{"formula": "marcasite-type FeSe2", "sg": "Pnnm", "case": "+2% biaxial strain in the (010) plane, other dimensions held", "xc": "GW (G0W0 from PBE)", "theoretical lowest direct bandgap [eV]": 0.710}
{"formula": "hafnium zirconate", "sg": "#59", "case": "+0.8% (001) biaxial strain", "xc": "DFT (PBE)", "theoretical lowest direct bandgap [eV]": 4.149}